With r2SCAN, we obtain for ScCrF6 (Fm-3m) a maximum local magnetic moment of 2.39 μB, a saturation magnetisation μ_0M_s of 0.00 T and a ferromagnetic stabilization energy relative to the lowest competing magnetic order of -2 meV per magnetic atom.